Computed values

Ca3Pd2Sn2 (Pbcm)
functional: DFT (r2SCAN)
theoretical density: 5.44 g/cm^3
energy relative to competing phases: -28 meV per atom
cohesive energy: 3.84 eV/atom
DOS at E_F: 0.41 per eV per atom

LaMg12 (I4/mmm)
functional: DFT (r2SCAN)
theoretical density: 2.29 g/cm^3
energy relative to competing phases: -2 meV per atom
cohesive energy: 1.95 eV/atom
DOS at E_F: 0.37 per eV per atom

Bi4TeS5 (P21/m)
functional: r²SCAN+rVV10
theoretical density: 6.95 g/cm^3
energy relative to competing phases: 30 meV per atom
cohesive energy: 3.20 eV/atom

cubic HfN4Zr3 (Pm-3m)
functional: r²SCAN+rVV10
theoretical density: 8.89 g/cm^3
cohesive energy: 7.48 eV/atom
DOS at E_F: 0.319 per eV per atom